First-principles data

ScAl₂N₃ (P3̄m1), V_N (q = 0) center (next to 1 Al and 4 Sc), 36-site supercell, all Δμ = 0 relative to the elemental phases; PET-OMat-S (machine-learned potential); defect formation energy 3.6 eV
ordered CuGaS₀.₅Se₁.₅ (C2), V_Se (q = 0) center (site 1 of 2), 32-site supercell, all Δμ = 0 relative to the elemental phases; DFT (PBE); defect formation energy 2.3 eV
TaWMoRu (F4̄3m), Ru_Mo (q = 0) center, 32-site supercell, all Δμ = 0 relative to the elemental phases; DFT (PBEsol) (remark: doubtful); defect formation energy 0.4 eV
Bi₃SbTe₆ (Cm), V_Bi (q = 0) center (site 3 of 3), 30-site supercell, all Δμ = 0 relative to the elemental phases; PBE+D3(BJ); defect formation energy 2.4 eV
Ge3Si4 (Cm), neutral Si vacancy (site 5 of 8), 42-atom cell, Si-rich; RPBE (remark: doubtful: it includes the strain energy of another functional's geometry); defect formation energy 2.4 eV
ThCr2Si2-type LaPd₂As₂, Pd_La (q = 0) center, 25-site supercell, all Δμ = 0 relative to the elemental phases; DFT (PBE); defect formation energy 3.9 eV
SnGe3SSe3 (R3m), neutral Sn vacancy, 32-atom cell, from the pure elements; DFT (PBE); defect formation energy 0.7 eV
MgZnSiO₄ (Imma), V_Si (q = 0) center, 28-site supercell, all Δμ = 0 relative to the elemental phases; PBE+D3 (remark: doubtful: it includes the strain energy of another functional's geometry); defect formation energy 14.1 eV
RuIrO₄ (P4̄2₁m), V_Ir (q = 0) center, 24-site supercell, all Δμ = 0 relative to the elemental phases; DFT (r2SCAN); defect formation energy 3.4 eV
Mg₂TiGeO₆ (R3), Mg_Ge (q = 0) center, 40-site supercell, all Δμ = 0 relative to the elemental phases; DFT (PBEsol) (remark: doubtful); defect formation energy 2.4 eV
ZrTiO4 (Pmc21), neutral O vacancy (next to 2 Ti and 1 Zr), 24-atom cell, from the pure elements; DFT (PBE) (remark: doubtful: it includes the strain energy of another functional's geometry); defect formation energy 5.4 eV
SnGe₄Si (P3m1), Sn_Ge (q = 0) center (next to 3 Ge and 1 Sn), 24-site supercell, all Δμ = 0 relative to the elemental phases; optB86b-vdW (remark: doubtful: it includes the strain energy of another functional's geometry); defect formation energy 0.2 eV
Ga₂AlAsSb₂ (Imm2), V_Ga (q = 0) center (next to 2 As and 2 Sb), 30-site supercell, all Δμ = 0 relative to the elemental phases; PET-OMAD-S (machine-learned potential); defect formation energy 2.2 eV
TaWMo₂P₄ (Cm), Pᵢ (q = 0) center, 24-site supercell, all Δμ = 0 relative to the elemental phases; MACE-MPA-0 (machine-learned potential); defect formation energy 3.9 eV
TiGeSi (Fdd2), V_Ge (q = 0) center, 36-site supercell, all Δμ = 0 relative to the elemental phases; DFT (r2SCAN); defect formation energy 2.0 eV
Mg2CdZn3Te6 (P3m1), neutral O interstitial, 36-atom cell, from the pure elements; MACE-MPA-0+D3(BJ) (machine-learned potential); defect formation energy -2.4 eV